First-principles data

* In3Al2B3P8 [P222], -1% biaxial strain in the (010) plane: PET-OMAD-S+D3(BJ) (machine-learned potential) elastic strain energy 1.614 meV/atom, mean in-plane normal stress in the tension-positive convention -1.506 GPa
* Pb2AlCo2 [P-3m1]: PBEsol K0 61 GPa
* ZnCd2Mg3Te6 [P-4m2], +1.5% uniaxial strain along [001], other dimensions held: PBEsol calculated minimum direct band gap 1.396 eV
* TiZrCr2N4 [C2/m], spins parallel: r²SCAN-L electronic density of states near the Fermi level (within about 0.4 eV) 0.247 states/eV per atom, degree of spin polarisation around EF -73.07 %, largest on-site spin moment 2.327 μ_B
* ZrLaC2 [R-3m]: OFR2 (remark: doubtful: it includes the strain energy of another functional's geometry) enthalpy of formation -0.35 eV/atom
* Bi2Ru [Pnnm]: SCAN mean atomic volume 23.7 Å3/atom
* CdPd7 [Fm-3m]: PET-MAD-S 1.6 (machine-learned potential) mean atomic volume 15.3 Å3/atom
* Ag2Pd9Cr [P4/mmm], spins ferromagnetic: MVS electronic density of states near the Fermi level (within about 0.4 eV) 1.121 states/eV per atom, degree of spin polarisation around EF 26.10 %, largest on-site spin moment 3.515 μ_B